Ti2Ru5SiB2 (P4/mbm) by r2SCAN meta-GGA → N(EF) 0.44 per eV per atom
BaIrSn (C2/m) by r2SCAN meta-GGA → N(EF) 0.41 per eV per atom
Sc2Zn16Ge (R3m) by r2SCAN meta-GGA → N(EF) 0.27 per eV per atom
Li2Y2Ge3 (Cmcm) by r2SCAN meta-GGA → N(EF) 0.20 per eV per atom
ScAuSi (P63mc) by r2SCAN meta-GGA → N(EF) 0.15 per eV per atom
La2Rh3Sn5 (Ibam) by r2SCAN meta-GGA → N(EF) 0.48 per eV per atom
La3CuGa (P21/m) by r2SCAN meta-GGA → N(EF) 0.80 per eV per atom
Zr2GeSi (P21/m) by r2SCAN meta-GGA → N(EF) 0.24 per eV per atom
V11FeB8 (P2/m) by r2SCAN meta-GGA → N(EF) 0.36 per eV per atom
Au2SbAs (R-3m) by r2SCAN meta-GGA → N(EF) 0.44 per eV per atom
Zr2NiAs (P21/m) by r2SCAN meta-GGA → N(EF) 0.62 per eV per atom
Sc5Ni2Pd (I4/mcm) by r2SCAN meta-GGA → N(EF) 0.87 per eV per atom
dinickel silicide (Ni2Si) (P4/nmm) by r2SCAN meta-GGA → N(EF) 0.17 per eV per atom
beta-YbPdSn by r2SCAN meta-GGA → N(EF) 0.91 per eV per atom
CaMg5Au2 (Immm) by r2SCAN meta-GGA → N(EF) 0.43 per eV per atom
SrAu4Sn (F-43m) by r2SCAN meta-GGA → N(EF) 0.20 per eV per atom